DFT results

Ru(10-10) with its terrace covered by 1.1 Cl per nm², etch step *RuCl + *Cl → RuCl2(g) (the Ru is an adatom, and takes Cl from the terrace), lateral cell area of 0.92 nm² / RPBE//r2SCAN+rVV10 (remark: not checked against measurements; its electronic state is in doubt; r2SCAN+rVV10's magnetism here may be an artefact; the open-shell product is less sure; the saddle may be that of another motion) / overall activation barrier including product desorption (maximum energy increase from any state to a subsequent one): 4.67 eV